Computed values

transition-state theory with Eckart tunneling on CCSD(T)//ωB97X-D3(BJ) predicts that gas-phase ligand exchange between NbCl₅ and SiH₂I₂ to form NbCl₄I and SiH₂ClI (remark: not checked against measurements; its basis overbinds saddles with such heavy atoms, so the barrier is probably too low) has a log₁₀ of the second-order rate constant (cm³ molecule⁻¹ s⁻¹) in the infinite-pressure limit at 100 °C of -24.3, a log₁₀ of the second-order rate constant (cm³ molecule⁻¹ s⁻¹) in the infinite-pressure limit at 200 °C of -22.4, a log₁₀ of the second-order rate constant (cm³ molecule⁻¹ s⁻¹) in the infinite-pressure limit at 300 °C of -21.2 and a log₁₀ of the second-order rate constant (cm³ molecule⁻¹ s⁻¹) in the infinite-pressure limit at 400 °C of -20.3. transition-state theory with Eckart tunneling on CCSD(T)//ωB97X-D3(BJ) predicts that the formation of InCl₂ and HCl from InCl₃ and a free H atom via gas-phase abstraction (remark: this method's rates of abstraction were about tenfold off measurements; overstated, as the saddle lies below the reactants; its basis overbinds saddles with such heavy atoms, so the barrier is probably too low) has a log₁₀ of the second-order rate constant (cm³ molecule⁻¹ s⁻¹) in the infinite-pressure limit at 100 °C of -11.3, a log₁₀ of the second-order rate constant (cm³ molecule⁻¹ s⁻¹) in the infinite-pressure limit at 200 °C of -11.1, a log₁₀ of the second-order rate constant (cm³ molecule⁻¹ s⁻¹) in the infinite-pressure limit at 300 °C of -10.9 and a log₁₀ of the second-order rate constant (cm³ molecule⁻¹ s⁻¹) in the infinite-pressure limit at 400 °C of -10.8. transition-state theory with Eckart tunneling on PW6B95-D3(BJ)//ωB97X-D3(BJ) gives the reaction SiH₃N(CH₃)₂(g) + SiH₂Cl₂(g) → CH₃N(CH₃)SiH₂SiHCl₂(g) + H₂(g) (remark: not checked against measurements) a log₁₀ of the second-order rate constant (cm³ molecule⁻¹ s⁻¹) in the infinite-pressure limit at 100 °C of -44.0, a log₁₀ of the second-order rate constant (cm³ molecule⁻¹ s⁻¹) in the infinite-pressure limit at 200 °C of -37.9, a log₁₀ of the second-order rate constant (cm³ molecule⁻¹ s⁻¹) in the infinite-pressure limit at 300 °C of -34.0 and a log₁₀ of the second-order rate constant (cm³ molecule⁻¹ s⁻¹) in the infinite-pressure limit at 400 °C of -31.2. transition-state theory with Eckart tunneling on PW6B95-D3(BJ)//ωB97X-D3(BJ) predicts that gas-phase ligand exchange between TiCl₄ and Al(CH₃)₃ to form Ti(CH₃)Cl₃ and Al(CH₃)₂Cl (remark: not checked against measurements; overstated, as the saddle lies below the reactants) has a log₁₀ of the second-order rate constant (cm³ molecule⁻¹ s⁻¹) in the infinite-pressure limit at 100 °C of -12.2, a log₁₀ of the second-order rate constant (cm³ molecule⁻¹ s⁻¹) in the infinite-pressure limit at 200 °C of -12.6, a log₁₀ of the second-order rate constant (cm³ molecule⁻¹ s⁻¹) in the infinite-pressure limit at 300 °C of -12.9 and a log₁₀ of the second-order rate constant (cm³ molecule⁻¹ s⁻¹) in the infinite-pressure limit at 400 °C of -13.0. transition-state theory with Eckart tunneling on PBE0-D3(BJ)//ωB97X-D3(BJ) gives the gas-phase addition MoO2I2 + H2O → MoO(OH)2I2 (remark: not checked against measurements; may be far slower at low pressure) a log₁₀ of the second-order rate constant (cm³ molecule⁻¹ s⁻¹) in the infinite-pressure limit at 100 °C of -23.0, a log₁₀ of the second-order rate constant (cm³ molecule⁻¹ s⁻¹) in the infinite-pressure limit at 200 °C of -21.2, a log₁₀ of the second-order rate constant (cm³ molecule⁻¹ s⁻¹) in the infinite-pressure limit at 300 °C of -19.9 and a log₁₀ of the second-order rate constant (cm³ molecule⁻¹ s⁻¹) in the infinite-pressure limit at 400 °C of -18.9. transition-state theory with Eckart tunneling on PBE0-D3(BJ)//ωB97X-D3(BJ) gives the addition reaction MoOCl₄ + NH₃ → Mo(NH₂)(OH)Cl₄ in the gas phase (remark: not checked against measurements; may be far slower at low pressure) a log₁₀ of the second-order rate constant (cm³ molecule⁻¹ s⁻¹) in the infinite-pressure limit at 100 °C of -33.1, a log₁₀ of the second-order rate constant (cm³ molecule⁻¹ s⁻¹) in the infinite-pressure limit at 200 °C of -29.0, a log₁₀ of the second-order rate constant (cm³ molecule⁻¹ s⁻¹) in the infinite-pressure limit at 300 °C of -26.2 and a log₁₀ of the second-order rate constant (cm³ molecule⁻¹ s⁻¹) in the infinite-pressure limit at 400 °C of -24.3. transition-state theory with Eckart tunneling on CCSD(T)//ωB97X-D3(BJ) predicts that the vapor-phase oxidative addition (OA) step MoCl₄ + H₂ → MoH₂Cl₄ (remark: the same calculation in ωB97M-V missed its lab check on rates; part of the path wasn't followed, so the barrier may be higher; needs a change of spin, so may be far slower; may be far slower at low pressure; its basis overbinds saddles with such heavy atoms, so the barrier is probably too low) has a log10(k∞/cm³ molecule⁻¹ s⁻¹) at 100 °C on the singlet surface of -38.8, a log10(k∞/cm³ molecule⁻¹ s⁻¹) at 200 °C on the singlet surface of -33.1, a log10(k∞/cm³ molecule⁻¹ s⁻¹) at 300 °C on the singlet surface of -29.4 and a log10(k∞/cm³ molecule⁻¹ s⁻¹) at 400 °C on the singlet surface of -26.8. transition-state theory with Eckart tunneling on r²SCAN-D4//ωB97X-D3(BJ) predicts that the formation of NiH(tmeda)Cl and SiH₃SiH₂Cl from Ni(tmeda)Cl₂ and Si₂H₆ by gas-phase ligand exchange (tmeda: tetramethylethylenediamine) (remark: not checked against measurements) has a log₁₀ of the second-order rate constant (cm³ molecule⁻¹ s⁻¹) in the infinite-pressure limit at 100 °C of -25.2, a log₁₀ of the second-order rate constant (cm³ molecule⁻¹ s⁻¹) in the infinite-pressure limit at 200 °C of -23.1, a log₁₀ of the second-order rate constant (cm³ molecule⁻¹ s⁻¹) in the infinite-pressure limit at 300 °C of -21.8 and a log₁₀ of the second-order rate constant (cm³ molecule⁻¹ s⁻¹) in the infinite-pressure limit at 400 °C of -20.8. transition-state theory with Eckart tunneling on ωB97M-V//ωB97X-D3(BJ) gives the gas-phase protolysis Pt(MeCp)(CH3)3 + CH3OH → Pt(CH3O)(MeCp)(CH3)2 + CH4 (remark: this method missed its lab check on rates) a log₁₀ of the second-order rate constant (cm³ molecule⁻¹ s⁻¹) in the infinite-pressure limit at 100 °C of -40.0, a log₁₀ of the second-order rate constant (cm³ molecule⁻¹ s⁻¹) in the infinite-pressure limit at 200 °C of -34.8, a log₁₀ of the second-order rate constant (cm³ molecule⁻¹ s⁻¹) in the infinite-pressure limit at 300 °C of -31.3 and a log₁₀ of the second-order rate constant (cm³ molecule⁻¹ s⁻¹) in the infinite-pressure limit at 400 °C of -28.8. transition-state theory with Eckart tunneling on PW6B95-D3(BJ)//ωB97X-D3(BJ) gives the protonolysis reaction WCl₅ + HN(CH₃)₂ → W(N(CH₃)₂)Cl₄ + HCl in the gas phase (remark: the same calculation in ωB97M-V missed its lab check on rates; strong spin-orbit coupling is left out) a log₁₀ of the second-order rate constant (cm³ molecule⁻¹ s⁻¹) in the infinite-pressure limit at 100 °C of -17.4, a log₁₀ of the second-order rate constant (cm³ molecule⁻¹ s⁻¹) in the infinite-pressure limit at 200 °C of -16.7, a log₁₀ of the second-order rate constant (cm³ molecule⁻¹ s⁻¹) in the infinite-pressure limit at 300 °C of -16.3 and a log₁₀ of the second-order rate constant (cm³ molecule⁻¹ s⁻¹) in the infinite-pressure limit at 400 °C of -15.9. transition-state theory with Eckart tunneling on ωB97M-V//ωB97X-D3(BJ) gives the gas-phase reaction Si(CH3)3(N(CH3)2) + Si(OH)(OSiH3)3 → Si(OH)(CH3)3 + Si(OSiH3)3(N(CH3)2) (second reactant: a molecular model of a lone silanol; surface modeled: silica) (remark: not checked against measurements; part of the path wasn't followed, so the barrier may be higher) a log₁₀ of the second-order rate constant (cm³ molecule⁻¹ s⁻¹) in the infinite-pressure limit at 100 °C of -29.7, a log₁₀ of the second-order rate constant (cm³ molecule⁻¹ s⁻¹) in the infinite-pressure limit at 200 °C of -27.5, a log₁₀ of the second-order rate constant (cm³ molecule⁻¹ s⁻¹) in the infinite-pressure limit at 300 °C of -26.0 and a log₁₀ of the second-order rate constant (cm³ molecule⁻¹ s⁻¹) in the infinite-pressure limit at 400 °C of -24.9. transition-state theory with Eckart tunneling on PBE0-D3(BJ)//ωB97X-D3(BJ) predicts that the gas-phase reaction HfCl4 + B(OH)(OSiH3)2 → Hf(OB(OSiH3)2)Cl3 + HCl (second reactant: a molecular model of boron's hydroxyl; surface modeled: silica) (remark: not checked against measurements; another of the model's groups binds in the highest saddle, which may lie too low) has a log₁₀ of the second-order rate constant (cm³ molecule⁻¹ s⁻¹) in the infinite-pressure limit at 100 °C of -15.7, a log₁₀ of the second-order rate constant (cm³ molecule⁻¹ s⁻¹) in the infinite-pressure limit at 200 °C of -15.7, a log₁₀ of the second-order rate constant (cm³ molecule⁻¹ s⁻¹) in the infinite-pressure limit at 300 °C of -15.6 and a log₁₀ of the second-order rate constant (cm³ molecule⁻¹ s⁻¹) in the infinite-pressure limit at 400 °C of -15.5. transition-state theory with Eckart tunneling on PBE0-D3(BJ)//ωB97X-D3(BJ) gives the gas-phase ligand exchange Ni(CH2CHCH2)Cp + SiH3N(CH3)2 → Ni(N(CH3)2)Cp + SiH3CH2CHCH2 (remark: not checked against measurements; needs a change of spin, so may be far slower) a log10 k (k in cm³ molecule⁻¹ s⁻¹, 100 °C, triplet path, high-pressure limit) of -30.2, a log10 k (k in cm³ molecule⁻¹ s⁻¹, 200 °C, triplet path, high-pressure limit) of -27.1, a log10 k (k in cm³ molecule⁻¹ s⁻¹, 300 °C, triplet path, high-pressure limit) of -25.1 and a log10 k (k in cm³ molecule⁻¹ s⁻¹, 400 °C, triplet path, high-pressure limit) of -23.6. transition-state theory with Eckart tunneling on ωB97M-V//ωB97X-D3(BJ) gives the gas-phase protolysis Mo(CH2CHCH2)Cp(CO)2 + HCl → Mo(CH2CHCH2)Cl(CO)2 + CpH (remark: this method missed its lab check on rates) a log₁₀ of the second-order rate constant (cm³ molecule⁻¹ s⁻¹) in the infinite-pressure limit at 100 °C of -31.9, a log₁₀ of the second-order rate constant (cm³ molecule⁻¹ s⁻¹) in the infinite-pressure limit at 200 °C of -27.9, a log₁₀ of the second-order rate constant (cm³ molecule⁻¹ s⁻¹) in the infinite-pressure limit at 300 °C of -25.3 and a log₁₀ of the second-order rate constant (cm³ molecule⁻¹ s⁻¹) in the infinite-pressure limit at 400 °C of -23.5. transition-state theory with Eckart tunneling on PW6B95-D3(BJ)//ωB97X-D3(BJ) gives the gas-phase protolysis Ru(C2H5)Cp(CO)2 + N2H4 → Ru(NH2NH)(C2H5)(CO)2 + CpH (remark: the same calculation in ωB97M-V missed its lab check on rates; part of the path wasn't followed, so the barrier may be higher) a log₁₀ of the second-order rate constant (cm³ molecule⁻¹ s⁻¹) in the infinite-pressure limit at 100 °C of -30.9, a log₁₀ of the second-order rate constant (cm³ molecule⁻¹ s⁻¹) in the infinite-pressure limit at 200 °C of -27.6, a log₁₀ of the second-order rate constant (cm³ molecule⁻¹ s⁻¹) in the infinite-pressure limit at 300 °C of -25.4 and a log₁₀ of the second-order rate constant (cm³ molecule⁻¹ s⁻¹) in the infinite-pressure limit at 400 °C of -23.8. transition-state theory with Eckart tunneling on r²SCAN-D4//ωB97X-D3(BJ) predicts that the gas-phase ligand exchange BBr3 + AlCl3 → BBr2Cl + AlBrCl2 (remark: not checked against measurements; overstated, as the saddle lies below the reactants) has a log₁₀ of the second-order rate constant (cm³ molecule⁻¹ s⁻¹) in the infinite-pressure limit at 100 °C of -11.8, a log₁₀ of the second-order rate constant (cm³ molecule⁻¹ s⁻¹) in the infinite-pressure limit at 200 °C of -12.4, a log₁₀ of the second-order rate constant (cm³ molecule⁻¹ s⁻¹) in the infinite-pressure limit at 300 °C of -12.9 and a log₁₀ of the second-order rate constant (cm³ molecule⁻¹ s⁻¹) in the infinite-pressure limit at 400 °C of -13.1. transition-state theory with Eckart tunneling on ωB97M-V//ωB97X-D3(BJ) gives the gas-phase abstraction NbF5 + SiH3 → NbF4 + SiH3F (remark: not checked against measurements; overstated, as the saddle lies below the reactants) a log₁₀ of the second-order rate constant (cm³ molecule⁻¹ s⁻¹) in the infinite-pressure limit at 100 °C of -13.9, a log₁₀ of the second-order rate constant (cm³ molecule⁻¹ s⁻¹) in the infinite-pressure limit at 200 °C of -13.7, a log₁₀ of the second-order rate constant (cm³ molecule⁻¹ s⁻¹) in the infinite-pressure limit at 300 °C of -13.6 and a log₁₀ of the second-order rate constant (cm³ molecule⁻¹ s⁻¹) in the infinite-pressure limit at 400 °C of -13.5. transition-state theory with Eckart tunneling on PW6B95-D3(BJ)//ωB97X-D3(BJ) gives the protolytic elimination of H₂ from SiHCl₃ + (CH₃)₃CNH₂ to form SiCl₃NHC(CH₃)₃ in the gas phase (remark: the same calculation in ωB97M-V missed its lab check on rates) a log₁₀ of the second-order rate constant (cm³ molecule⁻¹ s⁻¹) in the infinite-pressure limit at 100 °C of -34.0, a log₁₀ of the second-order rate constant (cm³ molecule⁻¹ s⁻¹) in the infinite-pressure limit at 200 °C of -30.3, a log₁₀ of the second-order rate constant (cm³ molecule⁻¹ s⁻¹) in the infinite-pressure limit at 300 °C of -27.8 and a log₁₀ of the second-order rate constant (cm³ molecule⁻¹ s⁻¹) in the infinite-pressure limit at 400 °C of -25.9. transition-state theory with Eckart tunneling on ωB97M-V//ωB97X-D3(BJ) (ωB97X-V for some structures) gives the gas-phase reaction MoCl5 + cyclo[CH2SiH2CH2SiH2] → Mo(CH2SiH2CH2SiH2Cl)Cl4 (second reactant: a molecular model of a carbosilane ring of two Si; surface modeled: a low-k organosilicate) (remark: not checked against measurements) a log₁₀ of the second-order rate constant (cm³ molecule⁻¹ s⁻¹) in the infinite-pressure limit at 100 °C of -26.5, a log₁₀ of the second-order rate constant (cm³ molecule⁻¹ s⁻¹) in the infinite-pressure limit at 200 °C of -24.1, a log₁₀ of the second-order rate constant (cm³ molecule⁻¹ s⁻¹) in the infinite-pressure limit at 300 °C of -22.6 and a log₁₀ of the second-order rate constant (cm³ molecule⁻¹ s⁻¹) in the infinite-pressure limit at 400 °C of -21.4. transition-state theory with Eckart tunneling on ωB97M-V//ωB97X-D3(BJ) predicts that the gas-phase protolysis Cu(iPr-amd) + CH3OH → Cu(CH3O) + HiPr-amd (HiPr-amd: N,N'-diisopropylacetamidine, iPr-amd: N,N'-diisopropylacetamidinate) (remark: this method missed its lab check on rates; in ωB97M-V at 300 °C it's limited by the products' separation, so only an upper bound; overstated, as the saddle lies below the reactants; the pair may be trapped as a complex) has a log₁₀ of the second-order rate constant (cm³ molecule⁻¹ s⁻¹) in the infinite-pressure limit at 100 °C of -17.1, a log₁₀ of the second-order rate constant (cm³ molecule⁻¹ s⁻¹) in the infinite-pressure limit at 200 °C of -15.3, a log₁₀ of the second-order rate constant (cm³ molecule⁻¹ s⁻¹) in the infinite-pressure limit at 300 °C of -14.0 and a log₁₀ of the second-order rate constant (cm³ molecule⁻¹ s⁻¹) in the infinite-pressure limit at 400 °C of -13.2. transition-state theory with Eckart tunneling on PBE0-D3(BJ)//ωB97X-D3(BJ) gives the gas-phase reaction HfCp2Cl2 + Si(NH2)4 → Hf(NHSi(NH2)3)CpCl2 + CpH (second reactant: a molecular model of an amino group; surface modeled: silicon nitride) (remark: not checked against measurements; another of the model's groups binds in the highest saddle, which may lie too low) a log₁₀ of the second-order rate constant (cm³ molecule⁻¹ s⁻¹) in the infinite-pressure limit at 100 °C of -24.4, a log₁₀ of the second-order rate constant (cm³ molecule⁻¹ s⁻¹) in the infinite-pressure limit at 200 °C of -22.8, a log₁₀ of the second-order rate constant (cm³ molecule⁻¹ s⁻¹) in the infinite-pressure limit at 300 °C of -21.7 and a log₁₀ of the second-order rate constant (cm³ molecule⁻¹ s⁻¹) in the infinite-pressure limit at 400 °C of -20.9. transition-state theory with Eckart tunneling on PW6B95-D3(BJ)//ωB97X-D3(BJ) predicts that the gas-phase abstraction Ir(MeCp)(chd) + H → Ir(cyclo[C(CH2)CHCHCHCH])(chd) + H2 (chd: 1,3-cyclohexadiene) (remark: not checked against measurements) has a log₁₀ of the second-order rate constant (cm³ molecule⁻¹ s⁻¹) in the infinite-pressure limit at 100 °C of -13.5, a log₁₀ of the second-order rate constant (cm³ molecule⁻¹ s⁻¹) in the infinite-pressure limit at 200 °C of -13.0, a log₁₀ of the second-order rate constant (cm³ molecule⁻¹ s⁻¹) in the infinite-pressure limit at 300 °C of -12.7 and a log₁₀ of the second-order rate constant (cm³ molecule⁻¹ s⁻¹) in the infinite-pressure limit at 400 °C of -12.4. transition-state theory with Eckart tunneling on PW6B95-D3(BJ)//ωB97X-D3(BJ) predicts that gas-phase ligand exchange between Ti(CH₃)Cl₃ and Si₂H₆ to form TiHCl₃ and CH₃SiH₂SiH₃ (remark: not checked against measurements) has a log₁₀ of the second-order rate constant (cm³ molecule⁻¹ s⁻¹) in the infinite-pressure limit at 100 °C of -29.7, a log₁₀ of the second-order rate constant (cm³ molecule⁻¹ s⁻¹) in the infinite-pressure limit at 200 °C of -26.6, a log₁₀ of the second-order rate constant (cm³ molecule⁻¹ s⁻¹) in the infinite-pressure limit at 300 °C of -24.7 and a log₁₀ of the second-order rate constant (cm³ molecule⁻¹ s⁻¹) in the infinite-pressure limit at 400 °C of -23.2. transition-state theory with Eckart tunneling on PW6B95-D3(BJ)//ωB97X-D3(BJ) gives the vapor-phase conversion of In(CH₃)₃ and OH into In(CH₂)(CH₃)₂ and H₂O by an abstraction mechanism (remark: in ωB97M-V at 300 °C it's limited by collisions, so only an upper bound; overstated, as the saddle lies below the reactants) a log₁₀ of the second-order rate constant (cm³ molecule⁻¹ s⁻¹) in the infinite-pressure limit at 100 °C of -9.3, a log₁₀ of the second-order rate constant (cm³ molecule⁻¹ s⁻¹) in the infinite-pressure limit at 200 °C of -9.2, a log₁₀ of the second-order rate constant (cm³ molecule⁻¹ s⁻¹) in the infinite-pressure limit at 300 °C of -9.3 and a log₁₀ of the second-order rate constant (cm³ molecule⁻¹ s⁻¹) in the infinite-pressure limit at 400 °C of -9.5. transition-state theory with Eckart tunneling on PBE0-D3(BJ)//ωB97X-D3(BJ) gives the gas-phase protolysis WH2Cp2 + N2H4 → WH2(NH2NH)Cp + CpH (remark: the same calculation in ωB97M-V missed its lab check on rates) a log₁₀ of the second-order rate constant (cm³ molecule⁻¹ s⁻¹) in the infinite-pressure limit at 100 °C of -34.9, a log₁₀ of the second-order rate constant (cm³ molecule⁻¹ s⁻¹) in the infinite-pressure limit at 200 °C of -30.6, a log₁₀ of the second-order rate constant (cm³ molecule⁻¹ s⁻¹) in the infinite-pressure limit at 300 °C of -27.7 and a log₁₀ of the second-order rate constant (cm³ molecule⁻¹ s⁻¹) in the infinite-pressure limit at 400 °C of -25.7. transition-state theory with Eckart tunneling on ωB97M-V//ωB97X-D3(BJ) predicts that the gas-phase ligand exchange AlCl3 + Si2H6 → AlHCl2 + SiH3SiH2Cl (remark: not checked against measurements) has a log₁₀ of the second-order rate constant (cm³ molecule⁻¹ s⁻¹) in the infinite-pressure limit at 100 °C of -23.3, a log₁₀ of the second-order rate constant (cm³ molecule⁻¹ s⁻¹) in the infinite-pressure limit at 200 °C of -21.3, a log₁₀ of the second-order rate constant (cm³ molecule⁻¹ s⁻¹) in the infinite-pressure limit at 300 °C of -20.1 and a log₁₀ of the second-order rate constant (cm³ molecule⁻¹ s⁻¹) in the infinite-pressure limit at 400 °C of -19.1. transition-state theory with Eckart tunneling on ωB97M-V//ωB97X-D3(BJ) gives the vapor-phase oxidative addition (OA) step PtCl₂(CO)₂ + H₂O → PtH(OH)Cl₂(CO)₂ (remark: this method missed its lab check on rates; may be far slower at low pressure) a log₁₀ of the second-order rate constant (cm³ molecule⁻¹ s⁻¹) in the infinite-pressure limit at 100 °C of -50.8, a log₁₀ of the second-order rate constant (cm³ molecule⁻¹ s⁻¹) in the infinite-pressure limit at 200 °C of -42.9, a log₁₀ of the second-order rate constant (cm³ molecule⁻¹ s⁻¹) in the infinite-pressure limit at 300 °C of -37.8 and a log₁₀ of the second-order rate constant (cm³ molecule⁻¹ s⁻¹) in the infinite-pressure limit at 400 °C of -34.1. transition-state theory with Eckart tunneling on ωB97M-V//ωB97X-D3(BJ) predicts that the protolytic elimination of C₂H₆ from Ga(C₂H₅)₃ + HCOOH to form Ga(C₂H₅)₂(HCOO) in the gas phase (remark: this method missed its lab check on rates; overstated, as the saddle lies below the reactants) has a log₁₀ of the second-order rate constant (cm³ molecule⁻¹ s⁻¹) in the infinite-pressure limit at 100 °C of -11.4, a log₁₀ of the second-order rate constant (cm³ molecule⁻¹ s⁻¹) in the infinite-pressure limit at 200 °C of -12.2, a log₁₀ of the second-order rate constant (cm³ molecule⁻¹ s⁻¹) in the infinite-pressure limit at 300 °C of -12.7 and a log₁₀ of the second-order rate constant (cm³ molecule⁻¹ s⁻¹) in the infinite-pressure limit at 400 °C of -12.9. transition-state theory with Eckart tunneling on ωB97M-V//ωB97X-D3(BJ) gives the reaction AlH(CH₃)₂(g) + Si₂Cl₆(g) → Al(SiCl₃)(CH₃)₂(g) + SiHCl₃(g) (remark: not checked against measurements; a far lower saddle may exist) a log₁₀ of the second-order rate constant (cm³ molecule⁻¹ s⁻¹) in the infinite-pressure limit at 100 °C of -23.8, a log₁₀ of the second-order rate constant (cm³ molecule⁻¹ s⁻¹) in the infinite-pressure limit at 200 °C of -21.9, a log₁₀ of the second-order rate constant (cm³ molecule⁻¹ s⁻¹) in the infinite-pressure limit at 300 °C of -20.7 and a log₁₀ of the second-order rate constant (cm³ molecule⁻¹ s⁻¹) in the infinite-pressure limit at 400 °C of -19.8. transition-state theory with Eckart tunneling on ωB97M-V//ωB97X-D3(BJ) gives the gas-phase silylation TiCl4 + Si2H6 → Ti(SiH3)Cl3 + SiH3Cl (remark: not checked against measurements) a log₁₀ of the second-order rate constant (cm³ molecule⁻¹ s⁻¹) in the infinite-pressure limit at 100 °C of -38.0, a log₁₀ of the second-order rate constant (cm³ molecule⁻¹ s⁻¹) in the infinite-pressure limit at 200 °C of -32.9, a log₁₀ of the second-order rate constant (cm³ molecule⁻¹ s⁻¹) in the infinite-pressure limit at 300 °C of -29.6 and a log₁₀ of the second-order rate constant (cm³ molecule⁻¹ s⁻¹) in the infinite-pressure limit at 400 °C of -27.2. transition-state theory with Eckart tunneling on r²SCAN-D4//ωB97X-D3(BJ) (ωB97X-V for some structures) gives the vapor-phase oxidative addition (OA) step Mo(CO)₅ + Si₂H₆ → Mo(SiH₃)₂(CO)₅ (remark: the same calculation in ωB97M-V missed its lab check on rates; overstated, as the saddle lies below the reactants; may be far slower at low pressure) a log₁₀ of the second-order rate constant (cm³ molecule⁻¹ s⁻¹) in the infinite-pressure limit at 100 °C of -12.8, a log₁₀ of the second-order rate constant (cm³ molecule⁻¹ s⁻¹) in the infinite-pressure limit at 200 °C of -13.1, a log₁₀ of the second-order rate constant (cm³ molecule⁻¹ s⁻¹) in the infinite-pressure limit at 300 °C of -13.2 and a log₁₀ of the second-order rate constant (cm³ molecule⁻¹ s⁻¹) in the infinite-pressure limit at 400 °C of -13.3. transition-state theory with Eckart tunneling on PBE0-D3(BJ)//ωB97X-D3(BJ) gives the gas-phase reaction HfCp2Cl2 + SiH3NHSiH3 → Hf(N(SiH3)2)Cp2Cl + HCl (second reactant: a molecular model of an imide bridge; surface modeled: silicon nitride) (remark: not checked against measurements) a log₁₀ of the second-order rate constant (cm³ molecule⁻¹ s⁻¹) in the infinite-pressure limit at 100 °C of -25.1, a log₁₀ of the second-order rate constant (cm³ molecule⁻¹ s⁻¹) in the infinite-pressure limit at 200 °C of -23.3, a log₁₀ of the second-order rate constant (cm³ molecule⁻¹ s⁻¹) in the infinite-pressure limit at 300 °C of -22.1 and a log₁₀ of the second-order rate constant (cm³ molecule⁻¹ s⁻¹) in the infinite-pressure limit at 400 °C of -21.2.